DFT results

| crystal | symmetry | case | method | result |
|---|---|---|---|---|
| TiSiO4(010) | Cmmm | 9.4 Å film | vdW-DF-cx | ionization energy 7.34 eV |
| NiAs-type NiTe(11-20) | - | 7.9 Å film | DFT (PBEsol) | mean distance to the nearest neighbour 2.507 Å; distance between the film's outermost nuclei 6.044 Å; shortest distance between two atoms 2.471 Å |
| K2TaNbO6 | P4/mmm | - | DFT (PBEsol) | formation energy -2.70 eV/atom |
| KNO3 phase IV | Pnma | (010) surface, 7.9 Å film | hybrid DFT (HSE06) | ionization energy 7.54 eV |